Relaxed structures from a DFT study of a Ga vacancy near the interface of Al2O3 on As-terminated In0.5Ga0.5As(001)

They can include metastable forms and reference structures, such as a clean host or a free molecule. Learned potentials proposed many of the starting structures, and made any amorphous part.

A periodic cell (Al58As56Ga23H4In24O81, net moment 1 μB), relaxed in HSE06:
246
Lattice="11.849 0 0 0 11.7451 0 -0.5169 -0.4714 31.2563" pbc="T T T"
As 4.156 4.486 0.028
As 8.183 7.866 0.189
As 0.963 0.664 0.298
As 10.701 4.768 0.29
As 7.63 1.963 0.392
H 5.289 5.442 0.388
As 0.694 6.44 0.42
As 3.49 9.406 0.659
As 9.662 9.778 0.676
In 11.819 2.718 1.545
In 5.821 8.693 1.468
Ga 9.055 6.015 1.622
Ga 2.667 5.505 1.72
Ga 2.807 11.572 1.708
In 11.744 8.541 1.836
Ga 8.408 11.712 1.819
In 7.331 3.972 2.294
As 4.333 1.46 2.863
As 4.198 7.049 2.983
As 10.127 1.246 3.179
As 1.465 10.04 3.238
As 7.223 10.05 3.235
As 1.466 4.008 3.257
As 10.147 7.188 3.423
In 5.637 5.42 4.431
In 5.529 11.594 4.498
Ga 2.902 2.493 4.562
As 8.653 2.622 4.621
In 11.71 5.51 4.647
Ga 2.828 8.469 4.584
Ga 8.631 8.582 4.724
In 11.646 11.399 4.694
As 7.24 6.943 5.976
As 1.455 1.133 6.089
As 7.337 1.116 6.093
As 4.162 4.028 6.087
As 10.066 4.03 6.123
As 1.453 7.016 6.097
As 4.156 9.989 6.079
As 10.047 9.98 6.178
Ga 2.817 5.552 7.54
Ga 8.623 5.588 7.533
In 5.742 8.484 7.522
In -0.114 2.571 7.588
In 5.776 2.657 7.596
In 11.7 8.487 7.582
Ga 2.784 11.412 7.579
Ga 8.735 11.452 7.624
As 4.17 1.153 9.042
As 1.421 4.133 9.025
As 4.14 7.04 9.014
As 10.044 7.029 9.01
As 7.318 9.983 9.022
As 10.081 1.188 9.06
As 7.325 4.149 9.072
As 1.411 9.982 9.069
Ga 2.8 2.667 10.487
Ga 8.728 2.686 10.502
In 5.697 5.614 10.546
In 11.63 5.564 10.506
Ga 2.781 8.488 10.509
Ga 8.698 8.55 10.508
In -0.172 11.471 10.54
In 5.768 11.457 10.551
As 1.392 1.27 11.964
As 7.357 1.272 11.98
As 4.128 4.116 12.025
As 10.081 4.086 12.021
As 1.36 7.044 11.967
As 7.299 7.104 11.978
As 4.184 9.934 11.962
As 10.072 10.03 12.001
Ga 2.808 11.489 13.284
Ga 8.66 5.598 13.379
Ga 8.764 -0.133 13.451
In 5.8 2.727 13.531
Ga 2.676 5.556 13.461
In -0.182 8.546 13.474
In -0.159 2.683 13.585
In 5.758 8.54 13.572
As 4.136 1.165 14.785
As 9.966 7.048 14.837
As 1.413 10.164 14.78
As 4.01 7.024 14.902
As 7.399 10.187 14.869
As 7.305 4.328 15.031
As 10.119 1.25 15.125
As 1.373 4.159 15.127
Ga 2.85 8.786 16.228
Ga 8.776 8.694 16.279
Ga 2.775 2.446 16.417
In 5.629 11.475 16.364
Ga 8.692 2.859 16.461
In 11.515 5.72 16.467
In 5.521 5.659 16.565
In -0.083 11.441 16.592
As 0.735 7.919 17.46
As 6.57 7.927 17.5
H 8.42 0.277 17.768
As 2.112 0.501 17.789
As 7.309 1.311 17.783
As 4.546 3.48 17.756
As 4.646 9.533 17.821
As 10.629 9.401 17.875
As 9.971 4.505 18.257
H 1.054 7.626 18.911
Al 3.012 3.993 19.448
O 9.639 -0.2 19.752
O 1.414 4.711 19.762
O 6.887 5.953 19.85
Al -0.158 3.791 19.879
Al 6.921 7.898 19.91
O 0.004 2.006 19.962
Al 8.64 5.765 19.997
Al 1.567 1.081 20.076
Al 7.472 1.777 20.213
O 6.95 9.679 20.172
O 4.575 0.392 20.318
O 8.78 7.545 20.411
Al 10.413 1.101 20.519
O 9.133 2.379 20.542
O 3.83 5.222 20.546
Al 8.361 10.717 20.519
O 2.759 2.513 20.589
O 6.111 2.829 20.718
Al 5.677 10.887 20.696
Al 4.503 2.008 20.755
Al 5.478 5.812 20.891
O 7.17 0.209 21.001
Al 2.143 5.9 21.046
O 5.459 7.58 21.098
O 1.123 -0.069 21.301
O 2.649 7.579 21.427
O 11.158 3.913 21.604
O 8.754 5.018 21.627
O 0.406 6.444 21.605
Al 9.841 8.309 21.683
O -0.308 8.941 21.869
O 9.136 9.94 21.902
Al 9.335 3.374 22.035
Al 4.154 8.382 22.035
O 4.759 10.101 22.058
O 10.507 0.81 22.298
O 6.241 5.182 22.41
Al 1.091 7.909 22.402
Al 0.629 10.46 22.398
O 4.409 2.723 22.483
Al 6.178 3.38 22.468
O 2.007 4.828 22.505
Al 0.201 5.044 22.637
O 7.797 2.616 22.681
Al 2.742 3.283 22.806
Al 7.921 5.954 22.944
O 9.266 7.237 23.003
O 1.924 9.461 23.05
Al 11.428 1.916 23.343
O 1.255 2.51 23.321
Al 9.71 10.926 23.258
Al 4.794 11.052 23.623
O 10.109 3.063 23.687
O 4.11 7.793 23.74
O 5.894 0.82 23.794
O 11.389 10.792 23.853
O 8.48 0.134 24.075
Al 7.457 1.585 24.087
O 1.248 7.349 24.095
O 3.546 0.597 24.153
O 7.08 7.127 24.229
O 6.117 3.214 24.322
O 11.443 5.239 24.318
O 8.314 4.92 24.412
O 6.132 10.095 24.416
Al 4.653 2.01 24.498
O 9.015 9.534 24.536
O 3.253 3.377 24.633
Al 8.776 7.81 24.624
Al 2.581 8.634 24.576
Al 5.397 7.251 24.809
Al 9.966 4.348 24.909
O 3.759 10.048 24.875
O -0.005 1.462 25.01
Al 7.701 10.56 25.01
Al 6.685 4.669 25.142
Al 1.527 2.462 25.218
O 5.132 5.542 25.3
Al 0.833 6.13 25.33
Al -0.143 -0.209 25.43
Al 3.017 -0.215 25.7
Al 3.604 4.692 25.837
O 7.848 1.728 25.91
O 2.5 5.996 25.94
O 9.543 7.094 25.969
Al 5.313 9.935 26.029
O 1.352 10.837 25.97
O 1.003 3.798 26.206
O 2.464 1.395 26.295
O 4.947 2.083 26.32
O 5.338 8.176 26.325
O 2.22 8.524 26.328
O 10.323 0.154 26.528
O 9.86 3.52 26.462
O 7.093 10.379 26.643
Al 9.489 1.753 26.668
O 6.846 4.155 26.789
Al 6.54 2.404 26.925
O 0.292 6.795 26.889
O 4.406 11.201 26.906
Al 10.6 7.663 27.211
O 11.148 9.361 27.261
Al 1.139 9.644 27.363
O 3.445 3.942 27.48
Al 2.165 7.067 27.479
Al 3.475 2.123 27.567
Al 1.162 3.774 27.952
Al 10.619 10.919 28.029
Al 5.231 7.716 28.058
O 3.859 6.632 28.244
Al 9.716 3.825 28.333
Al 7.688 10.175 28.308
O 9.35 2.066 28.427
Al 6.786 4.953 28.361
O 6.631 6.696 28.403
O 8.414 8.627 28.396
O 0.459 11.206 28.415
O 1.816 2.206 28.626
O 6.856 2.177 28.622
O -0.458 4.227 28.618
O 1.687 5.453 28.645
Al 4.751 -0.413 28.677
O 1.786 8.534 28.669
O 8.496 5.046 28.755
O 10.356 6.891 28.807
O 4.725 9.254 28.793
O 9.052 11.267 28.775
O 4.425 1.427 28.908
Al 3.636 5.012 29.004
Al 8.459 6.997 29.046
O 6.544 -0.438 29.079
O 5.425 4.247 29.181
Al -0.055 5.864 29.248
O 2.979 11.118 29.222
Al 8.015 0.979 29.329
Al 1.546 0.534 29.386
Al 3.079 9.352 29.597
Al 5.486 2.514 29.851
H 9.552 9.596 30.515

A periodic cell (Al58As56Ga23H4In24O81, charge -1), relaxed in HSE06:
246
Lattice="11.849 0 0 0 11.7451 0 -0.5169 -0.4714 31.2563" pbc="T T T"
As 4.168 4.497 0.045
As 8.182 7.842 0.207
As 0.955 0.664 0.287
As 10.786 4.84 0.26
As 7.617 1.977 0.421
H 5.318 5.44 0.385
As 0.773 6.5 0.435
As 3.484 9.392 0.655
As 9.648 9.765 0.677
In -0.01 2.749 1.498
In 5.804 8.663 1.488
Ga 9.033 5.907 1.594
Ga 2.786 11.551 1.713
Ga 2.702 5.544 1.758
Ga 8.395 11.709 1.814
In 11.727 8.543 1.858
In 7.309 4.036 2.346
As 4.296 1.434 2.858
As 10.144 1.251 3.149
As 4.211 7.043 3.062
As 1.471 4.013 3.249
As 1.454 10.04 3.248
As 7.224 10.036 3.234
As 10.122 7.149 3.377
In 5.631 5.234 4.322
In 5.528 11.587 4.479
Ga 2.88 2.48 4.565
As 8.691 2.643 4.586
In 11.708 5.522 4.625
Ga 2.824 8.479 4.585
Ga 8.616 8.528 4.71
In 11.628 11.401 4.68
As 7.189 6.887 5.926
As 1.433 1.123 6.095
As 7.342 1.141 6.055
As 4.121 4.029 6.095
As 10.081 4.039 6.122
As 1.44 7.024 6.095
As 4.158 9.994 6.083
As 10.024 9.968 6.154
Ga 2.796 5.551 7.531
Ga 8.603 5.597 7.496
In 5.749 8.455 7.482
In -0.121 2.578 7.585
In 5.766 2.664 7.563
In 11.682 8.493 7.563
Ga 2.78 11.412 7.571
Ga 8.716 11.456 7.589
As 4.167 1.16 9.032
As 10.067 1.183 9.045
As 1.409 4.135 9.033
As 4.133 7.04 9.002
As 10.028 7.03 8.997
As 7.305 9.978 8.999
As 7.32 4.147 9.055
As 1.402 9.98 9.062
Ga 2.795 2.668 10.477
Ga 8.716 2.683 10.482
In 5.692 5.61 10.524
In 11.613 5.567 10.493
Ga 2.774 8.484 10.493
Ga 8.688 8.552 10.485
In 5.76 11.452 10.526
In 11.667 11.472 10.522
As 1.385 1.268 11.956
As 7.347 1.267 11.968
As 4.124 4.119 12.019
As 10.068 4.085 12.012
As 1.351 7.041 11.959
As 7.29 7.103 11.965
As 4.175 9.936 11.951
As 10.064 10.03 11.991
Ga 2.8 11.49 13.274
Ga 8.756 -0.135 13.436
Ga 8.65 5.598 13.366
In 5.794 2.724 13.517
Ga 2.669 5.556 13.451
In -0.19 8.545 13.46
In -0.166 2.686 13.57
In 5.75 8.541 13.554
As 4.132 1.164 14.78
As 9.959 7.046 14.83
As 1.406 10.161 14.773
As 4.003 7.027 14.894
As 7.393 10.185 14.861
As 7.299 4.327 15.025
As 10.113 1.251 15.115
As 1.367 4.157 15.122
Ga 2.846 8.788 16.223
Ga 8.769 8.691 16.27
Ga 2.772 2.445 16.412
In 5.626 11.472 16.356
Ga 8.685 2.854 16.451
In 11.509 5.718 16.46
In 5.517 5.662 16.551
In -0.089 11.44 16.578
As 0.728 7.92 17.456
As 6.566 7.927 17.502
As 4.544 3.488 17.747
H 8.419 0.276 17.77
As 2.102 0.497 17.781
As 7.307 1.31 17.785
As 4.643 9.533 17.82
As 10.621 9.402 17.867
As 9.972 4.507 18.264
H 1.041 7.622 18.908
Al 3.015 3.994 19.444
O 9.646 -0.194 19.759
O 1.419 4.715 19.766
Al -0.155 3.797 19.884
O 6.893 5.954 19.854
Al 6.925 7.899 19.91
O 0.007 2.012 19.964
Al 8.646 5.766 20.004
Al 1.568 1.082 20.068
Al 7.477 1.778 20.216
O 6.958 9.681 20.175
O 4.585 0.392 20.324
O 8.785 7.548 20.416
Al 10.419 1.108 20.528
O 3.835 5.224 20.545
Al 8.369 10.72 20.522
O 9.136 2.383 20.551
O 2.765 2.505 20.556
O 6.115 2.826 20.724
Al 5.686 10.889 20.704
Al 4.503 2.01 20.756
Al 5.483 5.812 20.893
O 7.179 0.21 21.006
Al 2.149 5.901 21.048
O 5.464 7.582 21.1
O 1.123 -0.067 21.298
O 2.656 7.581 21.426
O 11.163 3.918 21.61
O 8.757 5.021 21.636
O 0.412 6.447 21.606
Al 9.845 8.311 21.689
O -0.304 8.944 21.87
O 9.143 9.943 21.906
Al 9.339 3.377 22.047
Al 4.161 8.384 22.04
O 4.769 10.102 22.065
O 10.514 0.818 22.306
O 6.243 5.182 22.412
Al 1.099 7.914 22.401
Al 0.632 10.465 22.402
O 4.403 2.734 22.477
Al 6.179 3.379 22.474
O 2.012 4.835 22.511
Al 0.204 5.051 22.643
O 7.801 2.62 22.691
Al 2.752 3.302 22.843
Al 7.923 5.955 22.954
O 9.271 7.24 23.008
O 1.931 9.467 23.048
O 1.263 2.518 23.331
Al 9.712 10.925 23.269
Al 11.434 1.922 23.353
Al 4.801 11.055 23.632
O 10.116 3.07 23.697
O 4.117 7.793 23.742
O 5.898 0.827 23.796
O 11.392 10.793 23.858
O 8.483 0.138 24.082
Al 7.461 1.59 24.101
O 1.255 7.354 24.09
O 3.553 0.601 24.161
O 7.084 7.134 24.228
O 6.116 3.216 24.325
O 11.445 5.246 24.322
O 8.315 4.921 24.422
O 6.14 10.105 24.426
Al 4.66 2.009 24.52
O 9.019 9.538 24.538
O 3.267 3.381 24.645
Al 8.782 7.812 24.632
Al 2.586 8.638 24.581
Al 5.401 7.25 24.816
Al 9.97 4.352 24.928
O 3.766 10.049 24.877
O 0.005 1.456 25.012
Al 7.709 10.566 25.024
Al 1.53 2.457 25.23
Al 6.689 4.663 25.158
O 5.138 5.542 25.307
Al 0.835 6.143 25.331
Al -0.143 -0.211 25.442
Al 3.023 -0.217 25.708
O 7.846 1.727 25.924
Al 3.608 4.699 25.854
O 2.502 6 25.938
O 9.55 7.095 25.972
Al 5.322 9.935 26.041
O 1.358 10.835 25.966
O 1.011 3.798 26.203
O 2.474 1.395 26.3
O 4.953 2.087 26.334
O 5.343 8.177 26.327
O 2.227 8.527 26.329
O 10.323 0.16 26.537
O 9.858 3.519 26.476
Al 9.483 1.759 26.695
O 7.101 10.374 26.654
O 6.849 4.151 26.802
O 0.295 6.814 26.877
O 4.416 11.205 26.907
Al 6.542 2.401 26.952
Al 10.6 7.662 27.227
O 11.147 9.365 27.265
Al 1.142 9.646 27.367
O 3.439 3.944 27.489
Al 2.157 7.068 27.49
Al 3.475 2.124 27.585
Al 1.177 3.785 27.95
Al 10.621 10.922 28.042
Al 5.23 7.716 28.064
O 3.86 6.631 28.242
Al 7.697 10.17 28.322
Al 9.726 3.827 28.375
Al 6.789 4.957 28.374
O 6.632 6.699 28.404
O 8.433 8.622 28.389
O 0.466 11.212 28.404
O 9.353 2.068 28.452
O 1.822 2.209 28.626
O 6.86 2.172 28.642
O -0.442 4.228 28.599
O 1.688 5.462 28.646
Al 4.754 -0.415 28.686
O 1.788 8.54 28.668
O 8.496 5.047 28.767
O 10.366 6.883 28.82
O 4.724 9.257 28.787
O 9.054 11.269 28.786
O 4.431 1.426 28.917
Al 3.639 5.017 29.022
Al 8.463 7.001 29.077
O 6.546 11.298 29.086
O 5.424 4.244 29.179
O 2.98 11.119 29.213
Al -0.059 5.845 29.296
Al 1.548 0.535 29.394
Al 8.011 0.976 29.368
Al 3.079 9.356 29.606
Al 5.484 2.514 29.879
H 9.565 9.579 30.522

A periodic cell (Al58As56Ga23H4In24O81, charge -2, net moment 1 μB), relaxed in HSE06:
246
Lattice="11.849 0 0 0 11.7451 0 -0.5169 -0.4714 31.2563" pbc="T T T"
As 7.932 2.062 0.222
As 4.119 4.707 0.182
As 8.11 7.778 0.239
As 0.967 0.756 0.25
As 10.697 4.921 0.388
H 5.223 5.737 0.351
As 0.71 6.578 0.528
As 9.606 9.695 0.633
As 3.464 9.374 0.654
In -0.009 2.827 1.545
In 5.786 8.747 1.603
Ga 8.521 -0.002 1.722
Ga 2.696 11.513 1.657
In 5.743 3.046 1.787
Ga 8.925 5.944 1.83
Ga 2.639 5.73 1.924
In 11.675 8.64 1.953
As 10.154 1.337 2.997
As 4.173 1.311 3.058
As 7.571 4.313 3.123
As 4.227 7.178 3.203
As 7.26 10.2 3.224
As 1.411 4.15 3.328
As 1.414 10.159 3.329
As 10.132 7.245 3.501
In 5.862 5.654 4.615
Ga 2.868 2.732 4.68
Ga 2.833 8.632 4.7
In 11.586 11.652 4.704
In 5.771 0.005 4.768
Ga 8.679 8.744 4.758
In 11.627 5.575 4.882
As 7.546 1.485 5.992
As 9.861 4.086 6.059
As 4.247 4.206 6.141
As 4.157 10.171 6.14
As 1.413 1.34 6.16
As 1.451 7.16 6.153
As 7.324 7.213 6.169
As 10.042 10.189 6.223
Ga 8.597 -0.053 7.579
In 5.868 2.696 7.566
In 11.608 2.882 7.557
Ga 2.833 5.686 7.574
Ga 8.789 5.703 7.562
In 5.743 8.695 7.624
In 11.684 8.655 7.601
Ga 2.776 11.604 7.62
As 4.181 1.326 9.085
As 10.079 1.328 9.056
As 1.432 4.26 9.061
As 7.345 4.29 9.076
As 4.153 7.175 9.063
As 10.065 7.215 9.098
As 1.419 10.129 9.1
As 7.348 10.16 9.103
In 11.659 -0.122 10.527
Ga 2.801 2.805 10.514
Ga 8.736 2.817 10.488
In 5.727 5.719 10.545
In 11.655 5.707 10.52
Ga 2.784 8.619 10.527
In 5.765 -0.134 10.578
Ga 8.711 8.703 10.561
As 1.397 1.38 11.989
As 7.376 1.405 12.016
As 10.094 4.212 12.038
As 1.377 7.168 12.011
As 7.308 7.216 12.011
As 4.194 10.056 11.993
As 4.141 4.249 12.061
As 10.098 10.172 12.053
Ga 2.802 -0.153 13.299
Ga 8.67 5.707 13.392
Ga 8.769 -0.017 13.472
In 5.804 2.838 13.538
Ga 2.688 5.675 13.483
In -0.174 8.656 13.501
In -0.157 2.795 13.581
In 5.759 8.638 13.58
As 4.147 1.255 14.798
As 1.441 10.247 14.828
As 9.98 7.142 14.874
As 7.415 10.269 14.891
As 4.02 7.125 14.951
As 10.142 1.347 15.144
As 1.388 4.249 15.147
As 7.323 4.417 15.057
Ga 8.796 8.785 16.306
Ga 2.857 8.863 16.293
In 5.633 -0.203 16.358
Ga 2.782 2.53 16.413
Ga 8.708 2.93 16.456
In 11.53 5.791 16.479
In -0.077 -0.226 16.6
In 5.531 5.719 16.572
As 0.742 7.985 17.505
As 6.583 7.979 17.517
H 8.431 0.33 17.738
As 2.127 0.583 17.795
As 7.323 1.366 17.76
As 4.569 3.511 17.773
As 10.649 9.48 17.918
As 4.696 9.612 17.881
As 9.99 4.52 18.254
H 1.056 7.685 18.958
Al 3.003 3.955 19.444
O 9.595 -0.224 19.754
O 1.405 4.669 19.758
O 6.882 5.904 19.836
Al -0.172 3.757 19.869
Al 6.916 7.848 19.908
O -0.012 1.97 19.974
Al 8.637 5.717 19.982
Al 1.561 1.059 20.085
Al 7.464 1.746 20.182
O 6.942 9.616 20.204
O 4.508 0.364 20.327
O 8.774 7.492 20.404
Al 10.396 1.063 20.513
O 9.127 2.344 20.532
Al 8.324 10.681 20.52
O 3.819 5.172 20.563
Al 5.611 10.822 20.6
O 2.738 2.507 20.667
O 6.103 2.798 20.711
Al 4.499 1.98 20.752
O 7.111 0.171 20.935
Al 5.474 5.752 20.877
Al 2.13 5.846 21.044
O 5.449 7.516 21.089
O 1.115 -0.117 21.283
O 2.633 7.527 21.402
O 11.144 3.875 21.596
O 8.74 4.966 21.613
O 0.393 6.391 21.599
Al 9.831 8.256 21.665
O -0.317 8.89 21.847
O 9.132 9.887 21.88
Al 9.332 3.331 22.026
Al 4.141 8.324 22.009
O 4.727 10.041 22.007
O 10.494 0.754 22.289
O 6.237 5.13 22.403
Al 1.081 7.859 22.381
Al 0.633 10.405 22.372
O 4.416 2.665 22.491
Al 6.179 3.329 22.462
O 1.991 4.769 22.5
Al 0.193 4.992 22.633
O 7.795 2.556 22.656
Al 2.714 3.201 22.729
Al 7.915 5.899 22.928
O 9.262 7.176 22.987
O 1.921 9.404 23.026
Al 9.722 10.855 23.233
Al 11.414 1.858 23.336
O 1.238 2.437 23.296
Al 4.785 10.981 23.574
O 10.105 3.013 23.679
O 4.097 7.723 23.711
O 5.884 0.75 23.751
O 11.397 10.729 23.824
O 8.456 0.029 24.015
Al 7.458 1.492 24.028
O 3.533 0.516 24.11
O 1.237 7.301 24.072
O 7.077 7.055 24.23
O 6.114 3.151 24.308
O 11.44 5.181 24.313
Al 4.629 1.943 24.439
O 8.306 4.858 24.389
O 6.119 10.009 24.362
O 9.033 9.444 24.514
O 3.222 3.298 24.603
Al 8.793 7.721 24.625
Al 2.572 8.57 24.561
Al 5.379 7.176 24.784
O 3.757 9.969 24.838
Al 9.956 4.3 24.909
O -0.011 1.392 24.995
Al 7.695 10.452 24.953
Al 6.669 4.624 25.111
Al 1.534 2.389 25.2
O 5.101 5.471 25.256
Al 0.811 6.103 25.312
Al -0.13 -0.283 25.404
Al 3.021 -0.297 25.669
O 7.88 1.665 25.814
Al 3.581 4.61 25.81
O 2.464 5.901 25.929
O 9.573 6.978 25.946
O 1.356 10.739 25.932
Al 5.311 9.839 25.987
O 0.983 3.68 26.222
O 2.464 1.302 26.271
O 4.931 1.982 26.256
O 5.312 8.082 26.307
O 2.223 8.432 26.312
O 9.847 3.451 26.448
O 10.321 0.055 26.478
Al 9.504 1.669 26.618
O 7.1 10.234 26.582
Al 6.54 2.33 26.78
O 6.808 4.092 26.754
O 0.285 6.73 26.874
O 4.416 11.109 26.861
Al 10.573 7.547 27.252
O 11.139 9.252 27.259
Al 1.134 9.551 27.343
O 3.486 3.854 27.447
Al 3.485 2.035 27.545
Al 2.115 6.97 27.486
Al 1.104 3.666 27.962
Al 5.183 7.607 28.047
Al 10.621 10.823 27.986
O 3.814 6.515 28.238
Al 7.691 9.998 28.247
Al 9.682 3.702 28.324
O 8.425 8.447 28.33
O 9.368 1.931 28.375
O 6.887 2.002 28.43
Al 6.744 4.847 28.354
O 6.572 6.581 28.414
O 0.458 11.129 28.367
O 1.844 2.128 28.598
Al 4.743 11.208 28.634
O 11.35 4.084 28.663
O 1.653 5.302 28.686
O 1.77 8.448 28.653
O 9.037 11.109 28.692
O 8.451 4.909 28.754
O 10.34 6.738 28.831
O 4.684 9.149 28.764
O 4.45 1.327 28.888
Al 3.597 4.886 28.986
O 6.535 11.138 28.991
Al 8.439 6.863 29.113
Al 7.98 0.788 29.226
O 5.414 4.082 29.198
O 2.967 11.032 29.156
Al 1.547 0.457 29.354
Al -0.132 5.687 29.422
Al 3.049 9.276 29.595
Al 5.66 2.343 29.723
H 9.564 9.432 30.475

A periodic cell (Al58As56Ga23H4In24O81, charge -3), relaxed in HSE06:
246
Lattice="11.849 0 0 0 11.7451 0 -0.5169 -0.4714 31.2563" pbc="T T T"
As 0.955 0.733 0.22
As 7.939 2.083 0.238
As 4.116 4.668 0.169
As 8.12 7.783 0.224
As 10.622 4.785 0.391
H 5.22 5.691 0.375
As 0.633 6.46 0.536
As 3.477 9.343 0.634
As 9.623 9.693 0.636
In 11.687 2.657 1.639
In 5.783 8.728 1.616
Ga 2.662 11.463 1.631
Ga 8.663 0.012 1.835
In 5.75 2.99 1.811
Ga 8.888 5.904 1.802
Ga 2.603 5.663 1.908
In 11.659 8.574 1.939
As 4.142 1.268 3.053
As 7.513 4.34 3.139
As 4.168 7.158 3.186
As 7.28 10.168 3.221
As 9.938 1.506 3.251
As 1.369 4.076 3.298
As 1.383 10.114 3.312
As 10.099 7.196 3.49
In 5.79 5.657 4.594
In 11.522 11.656 4.575
In 5.763 -0.031 4.744
Ga 2.831 2.694 4.677
Ga 2.793 8.612 4.679
In 11.61 5.524 4.849
Ga 8.659 8.705 4.763
As 7.51 1.46 6.004
As 1.373 1.274 6.128
As 9.836 4.056 6.056
As 4.213 4.177 6.138
As 1.419 7.127 6.139
As 4.138 10.14 6.127
As 7.291 7.177 6.167
As 10.044 10.17 6.19
In 11.595 2.833 7.522
Ga 8.761 5.675 7.548
Ga 8.588 -0.093 7.551
In 5.828 2.663 7.561
Ga 2.802 5.658 7.557
In 11.655 8.631 7.575
In 5.722 8.669 7.611
Ga 2.747 11.573 7.594
As 10.058 1.3 9.044
As 1.403 4.226 9.049
As 4.143 1.296 9.083
As 7.319 4.26 9.07
As 4.127 7.149 9.056
As 10.041 7.191 9.089
As 1.397 10.096 9.089
As 7.33 10.135 9.095
In 11.642 -0.146 10.509
Ga 2.774 2.781 10.505
Ga 8.716 2.792 10.472
In 5.707 5.697 10.531
In 11.632 5.681 10.5
Ga 2.763 8.594 10.515
Ga 8.691 8.678 10.549
In 5.745 -0.156 10.56
As 1.375 1.356 11.988
As 7.357 1.382 12.009
As 10.075 4.19 12.031
As 1.357 7.141 12.005
As 7.287 7.193 12.007
As 4.174 10.037 11.987
As 10.081 10.151 12.046
As 4.121 4.229 12.056
Ga 2.787 -0.171 13.295
Ga 8.655 5.686 13.382
Ga 8.754 -0.036 13.461
In 5.789 2.821 13.527
Ga 2.673 5.655 13.478
In -0.189 8.637 13.488
In -0.173 2.778 13.573
In 5.741 8.622 13.57
As 4.136 1.239 14.798
As 1.425 10.227 14.826
As 9.965 7.123 14.868
As 7.402 10.253 14.888
As 4.005 7.108 14.95
As 10.129 1.331 15.143
As 1.375 4.228 15.148
As 7.31 4.399 15.055
Ga 8.783 8.768 16.298
Ga 2.847 8.851 16.29
In 5.625 -0.217 16.357
Ga 2.773 2.511 16.416
Ga 8.696 2.913 16.452
In 11.519 5.779 16.473
In -0.088 -0.24 16.597
In 5.524 5.709 16.567
As 0.728 7.974 17.507
As 6.573 7.97 17.52
H 8.427 0.317 17.747
As 2.116 0.566 17.799
As 7.319 1.354 17.77
As 4.562 3.503 17.776
As 10.633 9.466 17.912
As 4.683 9.601 17.881
As 9.989 4.521 18.264
H 1.035 7.667 18.96
Al 3.01 3.969 19.449
O 9.617 -0.206 19.763
O 1.415 4.687 19.766
O 6.894 5.917 19.844
Al -0.165 3.778 19.879
Al 6.926 7.862 19.909
O 0.001 1.991 19.981
Al 8.648 5.729 19.991
Al 1.57 1.074 20.086
Al 7.482 1.757 20.191
O 6.959 9.634 20.198
O 4.536 0.382 20.327
O 8.784 7.506 20.409
Al 10.413 1.081 20.525
O 9.141 2.36 20.545
Al 8.345 10.694 20.522
O 3.831 5.189 20.561
Al 5.635 10.841 20.614
Al 4.512 2.001 20.743
O 2.749 2.515 20.652
O 6.124 2.81 20.715
Al 5.485 5.769 20.883
O 7.136 0.183 20.95
Al 2.143 5.863 21.049
O 5.461 7.535 21.092
O 1.123 -0.097 21.29
O 2.646 7.545 21.401
O 11.158 3.894 21.608
O 8.752 4.981 21.622
O 0.407 6.407 21.609
Al 9.845 8.271 21.669
O -0.302 8.908 21.848
O 9.146 9.902 21.884
Al 9.348 3.348 22.042
Al 4.152 8.344 22.012
O 4.747 10.06 22.014
O 10.511 0.774 22.301
O 6.249 5.145 22.406
Al 1.096 7.88 22.381
Al 0.644 10.425 22.381
O 4.426 2.688 22.483
Al 6.192 3.342 22.466
O 2.011 4.792 22.506
Al 0.21 5.007 22.648
O 7.812 2.574 22.669
Al 2.734 3.227 22.754
Al 7.929 5.912 22.938
O 9.278 7.191 22.99
O 1.94 9.425 23.02
Al 9.734 10.867 23.244
Al 11.431 1.877 23.349
O 1.251 2.469 23.302
Al 4.804 11.002 23.584
O 10.122 3.033 23.696
O 4.11 7.739 23.71
O 5.901 0.772 23.753
O 11.407 10.739 23.833
O 8.471 0.047 24.023
Al 7.476 1.511 24.043
O 3.551 0.536 24.115
O 1.246 7.332 24.073
O 7.09 7.075 24.227
O 6.123 3.17 24.309
O -0.394 5.201 24.325
O 8.32 4.874 24.401
O 6.139 10.034 24.37
Al 4.648 1.96 24.454
O 9.048 9.461 24.513
O 3.241 3.314 24.61
Al 8.808 7.738 24.628
Al 2.587 8.595 24.565
Al 5.391 7.19 24.783
O 3.777 9.988 24.839
Al 9.972 4.317 24.938
O 0.022 1.393 24.993
Al 7.714 10.47 24.965
Al 6.681 4.635 25.121
Al 1.551 2.397 25.214
O 5.113 5.486 25.257
Al 0.815 6.144 25.318
Al -0.116 -0.275 25.418
Al 3.041 -0.281 25.676
O 7.894 1.684 25.826
Al 3.591 4.63 25.82
O 2.467 5.915 25.924
O 9.594 6.995 25.942
O 1.379 10.746 25.918
Al 5.332 9.853 25.996
O 0.999 3.684 26.232
O 2.488 1.315 26.28
O 4.95 2.002 26.263
O 5.328 8.097 26.301
O 2.246 8.446 26.314
O 10.337 0.085 26.489
O 9.862 3.469 26.477
O 7.123 10.237 26.59
Al 9.512 1.697 26.651
Al 6.556 2.345 26.801
O 6.82 4.107 26.761
O 0.291 6.769 26.875
O 4.442 11.13 26.86
Al 10.569 7.583 27.266
O 11.156 9.283 27.257
Al 1.153 9.569 27.344
O 3.5 3.873 27.453
Al 2.128 6.983 27.494
Al 3.503 2.052 27.562
Al 1.13 3.684 27.972
Al 5.199 7.622 28.043
Al 10.648 10.853 28.003
O 3.836 6.526 28.23
O 8.486 8.454 28.302
Al 7.726 10.003 28.255
O 0.495 11.154 28.345
O 9.39 1.942 28.407
O 6.908 2.011 28.442
Al 9.705 3.711 28.402
Al 6.766 4.875 28.356
O 6.595 6.609 28.398
O 1.871 2.146 28.605
Al 4.769 11.229 28.639
O -0.466 4.101 28.676
O 1.669 5.341 28.671
O 1.788 8.465 28.651
O 9.059 11.123 28.703
O 8.47 4.94 28.751
O 10.369 6.753 28.838
O 4.703 9.165 28.75
O 4.48 1.346 28.893
Al 3.631 4.901 28.997
O 6.559 11.139 28.994
Al 8.469 6.881 29.125
O 5.436 4.109 29.194
O 2.996 11.047 29.153
Al 7.989 0.795 29.261
Al 1.574 0.47 29.37
Al -0.094 5.712 29.414
Al 3.073 9.291 29.594
Al 5.686 2.369 29.751
H 9.612 9.423 30.485
